First-principles data

monoclinic palladium(II) bromide in C2/c, no. 15 by rev-vdW-DF2 → mean distance from Br to its 2 nearest neighbours 2.462 Å